First-principles data

| Compound | Case | Method | Remark | Electronic energy of the product complex relative to the separated reactants [kJ/mol] |
|---|---|---|---|---|
| aqueous SiH(SiH3)F-SiH3 + H2O reaction assisted by H3PO4 (Si–Si cleavage in a cluster model of silicon) | with 3 extra explicit water molecules and 1 M etchant, via an associative route | ωB97M-V/SMD//B3LYP-D4 | this method missed its lab check | -121.1 |
| wet-etch step in which HCl in water breaks the Al-P bond of the AlP cluster model AlCl2(H2O)-PH2 | with 3 extra waters treated explicitly, 1 mol L⁻¹ preassembled etchant, metal first coordinates the incoming group | ωB97M-V/SMD//B3LYP-D4 | this method missed its lab check; includes the metal's uptake of water; the metal may hold too few waters | -133.8 |
| aqueous cleavage of the Si-O bond of Si(OH)3-OH by water (helped by F⁻) | with 3 extra explicit water molecules and 1 M etchant, via an associative route | ωB97M-V/SMD//B3LYP-D4 | this method missed its lab check | -61.2 |
| aqueous cleavage of the Si-Sb bond of Si(OH)3-SbH2 (a cluster model of antimony-doped silicon) by HF | with 3 extra explicit water molecules and 1 M etchant, via an associative route | ωB97M-V/SMD//B3LYP-D4 | this method missed its lab check | -136.9 |
| Si–Si backbond rupture by NH2O⁻ in an aqueous medium at a Si(111) site modeled as a SiF-Si corner of a Si10 cage with H termination | with 3 extra explicit water molecules and 1 M etchant, via an associative route | ωB97M-V/SMD//B3LYP-D4 | this method missed its lab check | -180.0 |
| Si(OH)3-Si(SiH3)2GeH3/HF2⁻ etch reaction (SiGe cluster model, Si-Si bond breaking, aqueous) | with 3 extra explicit water molecules and 1 M etchant, via an associative route | ωB97M-V/SMD//B3LYP-D4 | this method missed its lab check | -169.3 |
| attack of H2O2 on the oxidized hafnium nitride surface model HfF3-NH2 in water that cleaves Hf–N and leaves O–O intact | plus 3 explicit H2O, etchant conc. 1 M, route beginning with attachment of the incoming group to the metal | ωB97M-V/SMD//B3LYP-D4 | this method missed its lab check; includes the metal's uptake of water; the metal may hold too few waters | -237.6 |
| Ge-Ge bond cleavage in Ge(GeH3)(OH)2-GeH3 (a cluster model of germanium) by OH⁻ in aqueous solution | with 1 more explicit water and 1 M etchant, adduct-forming associative path | ωB97M-V/SMD//B3LYP-D4 | this method missed its lab check; with so few waters the separated reactants lie too high, so the etchant seems too reactive | -57.5 |